Formula & System & Theory & Mean internuclear distance r of the bonds taking part in the stretch [Å] \\
\hline
SiO2(101) (α-cristobalite, 4.9 single silanols/nm²) & band of the O-H stretch of OH bonded to Hf (the highest in wavenumber of 3 such; one mode per cell) at the reacting site before the step Hf-O-H* + ZnEt2 → Hf-O-ZnEt* + C2H6 (earlier: HfCl4 binds at O-H and loses Cl as HCl, then H2O replaces the grafted group's Cl with OH, releasing HCl (three times)), 1.6 nm² supercell & PBEsol & 0.964 \\